At the PBE level, cubic PbTiO3 (Pmmm prior to relaxation) (remark: doubtful: it includes the strain energy of another functional's geometry) shows an energy relative to the P4mm structure of 28.50 meV/atom.